Computed values

Task: estimate the DFT-LDA result for C (space group Fd-3m) (-1.2% uniaxial strain along [111]).
Answer: strain-induced change in total energy 3.307 meV/atom and axial stress under uniaxial loading (tensile positive) -15.45 GPa

As measured, unstrained ZnO (hexagonal) has a band gap of 3.3 eV (4 K, direct).
Q: What does DD-RSH-CAM give for rock-salt ZnO (space group Fm-3m) (-1.5% [001] uniaxial strain)?
A: The calculated bandgap energy is 3.69 eV.